Calculated properties

According to HSE, the ruthenium interstitial (Ru_i) in CdI2-type HfS2 has a distance from the Ru atom to its nearest neighbour, S (charge +2) of 2.44 Å, a distance from the Ru atom to its nearest neighbour, S (charge 0) of 2.32 Å and a distance from the Ru atom to its nearest neighbour, S (charge -1) of 2.31 Å. At the HSE level, a ruthenium dopant on a zinc site (Ru_Zn) in zinc-blende ZnS (#216) shows a distance from the Ru atom to its nearest neighbour, S (charge -1) of 2.39 Å and a displacement of the Ru atom from the lattice site (charge -1) of 0.01 Å.